Calculated properties

crystal & space group & system & theory & result \\
\hline
Fe$_{6}$Co$_{3}$PtNi$_{2}$ & P4/mmm, No. 123 & point defect $\mathrm{Pd_{Ni}}$, dopant: Pd, 25% & DFT-PBEsol & unit-cell edge length a 2.653 Å; length of lattice vector c 19.74 Å; average distance from the impurity site to the 12 nearest atoms 2.605 Å; change in cell volume per atom 1.678 % \\
Cu$_{3}$VS$_{4}$ & I$\bar{4}$2m, No. 121 & point defect $\mathrm{Mo_{V}}$, substitution level 1/4 & DFT-r2SCAN & unit-cell edge length a 5.254 Å; length of lattice vector c 10.35 Å; average distance from the impurity site to the 4 nearest atoms 2.250 Å; change in cell volume per atom 0.743 % \\
HfZrS$_{3}$Te & Pm, No. 6 & - & HSE06+D3 & unit-cell edge length a 9.053 Å; lattice parameter b 3.724 Å; length of lattice vector c 9.055 Å; ρ$_{calc}$ 5.369 g cm⁻³; average nearest-neighbor distance 2.579 Å; β (conventional cell) 90.41 degrees \\
TiWCo$_{8}$Al$_{2}$ & P3m1, No. 156 & - & DFT-r2SCAN & unit-cell edge length a 4.706 Å; length of lattice vector c 7.600 Å \\
Ge$_{5}$Si$_{2}$C & Cmm2, No. 35 & - & DFT-r2SCAN & unit-cell edge length a 7.495 Å; lattice parameter b 7.560 Å; length of lattice vector c 5.321 Å \\
Ca$_{4}$LaB$_{3}$O$_{10}$ & Cm, No. 8 & point defect $\mathrm{Cl_{O}}$ (site 2 of 6), substitution level 1/20 & DFT-HSE06 & unit-cell edge length a 8.473 Å; lattice parameter b 15.65 Å; length of lattice vector c 3.723 Å; average distance from the impurity site to its closest neighbour 2.415 Å; change in cell volume per atom 4.050 % \\
ZrRhGa & Amm2, No. 38 & - & DFT-r2SCAN & unit-cell edge length a 3.069 Å; lattice parameter b 4.359 Å; length of lattice vector c 7.555 Å; ρ$_{calc}$ 8.671 g cm⁻³; average nearest-neighbor distance 2.660 Å; average distance between Ga and its 3 nearest neighbours 2.517 Å \\
BaCaAs2 & P-6m2 & - & DFT-HSE06 & unit-cell edge length a 4.779 Å; length of lattice vector c 6.371 Å; ρ$_{calc}$ 4.312 g cm⁻³; average nearest-neighbor distance 2.862 Å; mean nearest-neighbor distance d$_{NN}$(As) 2.525 Å \\